According to PBEsol, the band of the symmetric Si-Cl stretch of Cl bonded to Si (mixed with the motion of the slab's own bonds; skeletal bend at Si bonded to three Cl and O; one mode per cell) at the reacting site after the step O-H* + Si(nPr)Cl3 → O-SiCl3* + C3H8 on α-cristobalite SiO₂(101) surface with 4.9 single silanol groups per nm² (in-plane cell area of 1.6 nm²) (remark: not checked against measurements; the product may have lower forms; less sure, as it couples to atoms that were held; rough, from few k-points) has an infrared band strength per cell, summed over the two in-plane axes of 0.8 km/mol.
According to PBEsol, the band of the symmetric C-H stretch of CH2 bonded to C and N (the higher in wavenumber of 2 such; one mode per cell) at the reacting site after the step O-H* + Hf(NEtMe)4 → O-Hf(NEtMe)3* + HNEtMe on Si(100)-(2×1), with one OH and one H on each dimer, and every OH on the same side of the row (1.2 nm² cell) (remark: not checked against measurements; the product may have lower forms; rough, from few k-points) has an infrared band strength per cell, summed over the two in-plane axes of 16 km/mol.
At the PBEsol level, the band of the rock of CH3 bonded to C (mixed with the twist of CH2 bonded to C and Zn; wag of CH2 bonded to C and Zn; the lower in wavenumber of 2 such; 2 modes per cell) at the reacting site after the step O-H* + ZnEt2 → O-ZnEt* + C2H6 on HfO₂(-111) (monoclinic, hydroxylated, terminal OH 2.3/nm², bridging OH 2.3/nm²) (in-plane cell area of 1.3 nm²) (remark: not checked against measurements; the product may have lower forms) shows a surface-normal component of the infrared intensity per cell of 2.5 km/mol.
At the r2SCAN+rVV10 level, the band of the symmetric N-H stretch of hydrogen-bonded NH2 bonded to Hf and Si (one mode per cell) at the reacting site before the step N-HfCl3* + NH3 → N-HfCl2(NH2)* + HCl (earlier: HfCl4 binds at N-H and loses Cl as HCl) on β-Si3N4(0001) with 6.0 NH2 and 6.0 NH per nm² (1.5 nm² cell) (remark: not checked against measurements) shows a surface-normal component of the infrared intensity per cell of 11 km/mol.
At the PBEsol level, the band of the antisymmetric deformation of CH3 bonded to Si (mixed with the antisymmetric deformation of CH3 bonded to N; 4 modes per cell) at the reacting site after the step O-H* + SiMe2(NMe2)2 → O-SiMe2(NMe2)* + HNMe2 on hydroxylated alpha-Al₂O₃ (0001) carrying 15.3 × 10¹⁴ bridging OH/cm² (in-plane cell area of 1.4 nm²) (remark: not checked against measurements; the product may have lower forms) shows a surface-normal component of the infrared intensity per cell of 0.1 km/mol.
According to PBEsol, the band of the rock of CH3 bonded to N (mixed with the rock of CH3 bonded to C; the lower in wavenumber of 2 such; 4 modes per cell) at the reacting site after the step Ge-H* + Hf(NEtMe)4 → Ge-Hf(NEtMe)3* + HNEtMe on dimerized Ge(100) slab (2×1 reconstruction, one terminal H per dimer atom) (in-plane cell area of 1.3 nm²) (remark: not checked against measurements; the product may have lower forms; rough, from few k-points) has an infrared band strength per cell, summed over the two in-plane axes of 11 km/mol.
According to r2SCAN+rVV10, the band of the skeletal bend at C bonded to two C and N (mixed with the skeletal bend at CH bonded to two C and Ru; the 3rd highest in wavenumber of 3 such; one mode per cell) at the reacting site after the step aniline → NHPh* + H* (aniline dissociates at a bond to H) on bare (0001)-oriented Ru (in-plane cell area of 1.0 nm²) (remark: not checked against measurements; the product may have lower forms) has a surface-normal component of the infrared intensity per cell of 0.3 km/mol.